Within HSE06+SOC, electrons in HfZr2Pd4As4 (space group Pm) is found to have a 600 K Seebeck coefficient when doped to 1e+18 carriers per cubic centimeter of -2 μV/K, a 600 K Seebeck coefficient when doped to 1e+19 carriers per cubic centimeter of -3 μV/K, a 600 K Seebeck coefficient when doped to 1e+20 carriers per cubic centimeter of -8 μV/K and a 600 K Seebeck coefficient when doped to 1e+21 carriers per cubic centimeter of -26 μV/K.

Holes in TaSbO5 (space group C2/c) was studied in HSE06+SOC, where its 600 K Seebeck coefficient when doped to 1e+18 carriers per cubic centimeter equals 683 μV/K, its 600 K Seebeck coefficient when doped to 1e+19 carriers per cubic centimeter equals 485 μV/K, its 600 K Seebeck coefficient when doped to 1e+20 carriers per cubic centimeter equals 292 μV/K and its 600 K Seebeck coefficient when doped to 1e+21 carriers per cubic centimeter equals 132 μV/K.